Computed values

Al4PAs2Sb(100) slab (space group I-42m, No. 121), t_film = 5.7 Å
functional: SG4
computed direct band gap: 0.491 eV